First-principles data

Within a mean-field microkinetic model on rev-vdW-DF2 (worse than guessing on published processes), Ir-on-Ir(111) thermal ALD with a CpIr(CH2=CHCH=CH2) half-cycle followed by the CH3OH half-cycle (doses: 10 Pa for 2 s then 100 Pa for 10 s, with 5 s purges) (remark: this model missed its lab check; the model has no sink for the precursor's carbon, so any that stays limits growth; no growth of Ir, with solid C favoured; that may be false, as this functional puts deposition too far uphill) is found to have a net Ir deposition per ALD cycle at 200 °C of 0.00 atoms/nm², a net Ir deposition per ALD cycle at 300 °C of 0.00 atoms/nm² and a net Ir deposition per ALD cycle at 400 °C of 0.00 atoms/nm².